Calculated properties

InSc3N4 [Imm2] was studied in DFT-LDA, where its average electron effective mass equals 0.59 m₀.
Y2MnS4 [Fd-3m] (uniaxial strain ε = +3% along [001]) was studied in mBEEF, where its calculated bandgap equals 1.7 eV.